Computed values

In2GaAl2As5(010) [Cm, monoclinic], film 4.1 angstroms in thickness
functional: HSE06@PBE
calculated Eg^dir: 2.481 eV

SnSiTe, Ge substituting for Si in a sheet, 12.5% Ge
functional: PBEsol
density of states within about 0.4 eV of the Fermi energy: 0.424 states/eV per atom

ordered W0.5Mo0.5Se2 [Pmma, orthorhombic], nanosheet, 1L
functional: PBE+D3(BJ)
energy of cleavage: 0.57 J m⁻²

Ag4SO [P-43m, cubic]
functional: PBE
highest Gamma-point phonon wavenumber of the calculated cell: 475.4 1/cm
Ag2O–Ag2S mixing energy (Pn-3m endmembers as reference): -12.20 meV per atom

cubic indium nitride, sulfur substitutional on nitrogen, 6.25% S doping
functional: PBE
calculated energy of the lowest unoccupied state relative to the highest occupied state: 0.000 eV

KCaCO3F(11-20) [P-6m2, hexagonal], film 10.3 angstroms in thickness
functional: r2SCAN
CBM depth below vacuum: 1.36 eV

FeNi3O4 [Pm-3m, cubic]
functional: PBE
remark: not the ground state
formation energy per atom: -0.61 eV atom⁻¹

Li3Ag [Pm-3m, cubic]
functional: PBEsol
remark: doubtful
density of states within about 0.4 eV of the Fermi energy: 0.390 states/eV per atom